compound	symmetry	functional	result
BiSb2Se5	P63/mmc	r2SCAN+rVV10	E_f -0.22 eV atom⁻¹
TiMn₃Ir₄ intermetallic	No. 65	SCAN	computed Eg 0.00 eV